Calculated properties

r²SCAN+rVV10 run on orthorhombic CoBrCl [Pmm2] finished: largest local moment = 2.43 μB, μ_0M_s = 0.00 T, energy by which FM order is favored over the best competing order = -47 meV per magnetic atom
Quantum ESPRESSO (ultrasoft) run on Pt/Co2/Ag1 finished: work function W = 4.49 eV